Simulation summary

triclinic Sc7Ti22TaW3N33 (space group P1, no. 1) / r²SCAN / shear modulus: 184 GPa / elastic modulus: 450 GPa
LaPrNi8Ru2 (space group Pmma) / r²SCAN / shear modulus: 57 GPa / elastic modulus: 150 GPa
α-diplatinum silicide / r2SCAN+rVV10 / shear modulus: 78 GPa / elastic modulus: 211 GPa
orthorhombic CaC4 (space group Cmcm, no. 63) / r²SCAN / shear modulus: 57 GPa / elastic modulus: 147 GPa
β-lithium sodium sulfate (space group P31c, no. 159) / r²SCAN / shear modulus: 25 GPa / elastic modulus: 64 GPa
orthorhombic CaYScO4 (space group Pnma, no. 62) / r²SCAN / shear modulus: 75 GPa / elastic modulus: 188 GPa
cubic Sc3CuZn2N (space group Fd-3m, no. 227) / r²SCAN / shear modulus: 67 GPa / elastic modulus: 168 GPa
kyawthuite (bismuth antimonate) / r²SCAN / shear modulus: 64 GPa / elastic modulus: 159 GPa
RbPtBi (space group I4/mmm) / r2SCAN+rVV10 / shear modulus: 7 GPa / elastic modulus: 20 GPa
tetragonal SrMgSi (space group P4/nmm, no. 129) / r²SCAN / shear modulus: 34 GPa / elastic modulus: 82 GPa
hexagonal NaNbTe2 (space group P63/mmc, no. 194) / r²SCAN / shear modulus: 32 GPa / elastic modulus: 79 GPa
Rb2LiAlAs2 (space group Ibam) / r2SCAN+rVV10 / shear modulus: 16 GPa / elastic modulus: 41 GPa